Computed values

Crystal	Case	Functional	Remark	Ionization potential (IP) [eV]
HfSn2S2Se4	neutral Se vacancy (next to 2 Hf and 1 Sn) in a sheet, 27-atom cell	HSE	doubtful	6.23